DFT results

Sm3YRh4 (Im-3m) by LDA (remark: doubtful: it includes the strain energy of another functional's geometry) → mixing energy relative to SmRh and YRh in the Pm-3m structure 15.57 meV atom⁻¹